First-principles data

According to HSE06 hybrid DFT, Na on Al's site in wurtzite AlN in P63mc (charge +2, spin 1, about C3v symmetry, nucleus: Na with 4 N at 2.21 to 2.28 Å, part of the defect, 2.21 Å from the atom with the most spin) (remark: the ground state is unsure; may be spin-contaminated) has a C_Q(²³Na) of 0.54 MHz, a quadrupole asymmetry parameter of 0.00, a site spin magnetisation (Voronoi-cell integration) of 0.084 electrons, a l = 0 projected spin population in the atom's PAW sphere of 0.017 electrons and a N_p↑ − N_p↓ in the atom's PAW sphere of 0.020 electrons.